Simulation summary

Fe1 Ir1 O6 Zn1 (P3̄1c, no. 163); DFT (r2SCAN); mean spins with what they induce (Fe) 3.94 μB; mean spins with what they induce (Ir) 2.39 μB
Cl4 Cu1 Mn1 (P2/m, no. 10); DFT (r2SCAN); mean spins with what they induce (Mn) 3.99 μB
Ba3Fe2O5Br2 (I213); DFT (r2SCAN); mean spins with what they induce (Fe) 4.68 μB
Bi2 Mn1 O6 Sc1 (C2/c, no. 15); r2SCAN+U; mean spins with what they induce (Mn) 4 μB
Al2 Au1 Cr1 Ir2 Ti2 (P4̄m2, no. 115); DFT (r2SCAN); mean spins with what they induce (Cr) 1.09 μB
Mn1 Zn1 Zr2 (P4/mmm, no. 123); DFT (r2SCAN); mean spins with what they induce (Mn) 1.96 μB
Br8 Fe2 K1 Li1 (P3̄, no. 147); r2SCAN+U+rVV10; mean spins with what they induce (Fe) 5 μB
Cu6 In1 O8 (Fm3̄m, no. 225); DFT (r2SCAN); mean spins with what they induce (Cu) 0.60 μB
Fe1 V3 (Fm3̄m, no. 225); DFT (r2SCAN); mean spins with what they induce (Fe) 1.51 μB
Ir3 Mn1 Zr4 (I4/mmm, no. 139); DFT (r2SCAN); mean spins with what they induce (Mn) 3.12 μB
cubic double perovskite Cs₂AgFeBr₆; r2SCAN+U+rVV10; mean spins with what they induce (Fe) 5 μB
As1 Mg2 Mn1 O6 (P1, no. 1); r2SCAN+U; mean spins with what they induce (Mn) 4 μB
O4 Ti1 V1 (Pmn2₁, no. 31); r2SCAN+U; mean spins with what they induce (V) 1 μB
Cr1 K2 O3 (C2/c, no. 15); r2SCAN+U; mean spins with what they induce (Cr) 2 μB
TiCoSi (Pnma); DFT (r2SCAN); mean spins with what they induce (Co) 0.83 μB
Al1 Mn1 O4 (I4₁md, no. 109); DFT (r2SCAN); mean spins with what they induce (Mn) 2 μB
Cl6 K1 Ru1 (R3̄, no. 148); r2SCAN+rVV10; mean spins with what they induce (Ru) 3 μB
Ni1 Si1 V1 (Pnma, no. 62); DFT (r2SCAN) (remark: With all its spins parallel, the crystal lies 40 meV per spin above this order in r2SCAN, which is far less than in the model. So its spins don't follow the model, and none of these values can be relied on); mean spins with what they induce (V) 1.58 μB
V6InGe (Pm-3); DFT (r2SCAN) (remark: With all its spins parallel, the crystal lies 39 meV per spin above this order in r2SCAN, which is far less than in the model. So its spins don't follow the model, and none of these values can be relied on); mean spins with what they induce (V) 1.63 μB
NiIrF6 (P-31c); r2SCAN+U; mean spins with what they induce (Ni) 2 μB; mean spins with what they induce (Ir) 1 μB
Sr2CuO2I2 (I4/mmm); DFT (r2SCAN); mean spins with what they induce (Cu) 0.64 μB
Eu1 Ru4 Sb12 (Im3̄, no. 204); r2SCAN+U; mean spins with what they induce (Eu) 6.72 μB
Lu1 Ni1 Rb1 S3 (P2₁/m, no. 11); r2SCAN+rVV10; mean spins with what they induce (Ni) 1.6 μB
F6 K2 Re1 (P3̄m1, no. 164); DFT (r2SCAN); mean spins with what they induce (Re) 3 μB
Gd1 Li1 Se2 (R3̄m, no. 166); DFT (r2SCAN); mean spins with what they induce (Gd) 7 μB
In4 Ti2 Y1 (I4/mmm, no. 139); DFT (r2SCAN); mean spins with what they induce (Ti) 1.07 μB
O12 Rh1 Y6 (R3̄, no. 148); DFT (r2SCAN); mean spins with what they induce (Rh) 3 μB
Co1 H2 Na2 O6 P2 (P2₁2₁2₁, no. 19); r2SCAN+U; mean spins with what they induce (Co) 3 μB
Ni1 Ru1 S4 (P2₁/c, no. 14); DFT (r2SCAN); mean spins with what they induce (Ni) 1.74 μB
Mn4 Nb1 Rh1 (F4̄3m, no. 216); DFT (r2SCAN); mean spins with what they induce (Mn) 3.01 μB
Br8 Cu1 K3 Na3 (C2/m, no. 12); r2SCAN+U+rVV10; mean spins with what they induce (Cu) 1 μB
Ir1 Mg1 Nb1 O6 (P4₂nm, no. 102); DFT (r2SCAN); mean spins with what they induce (Ir) 1.78 μB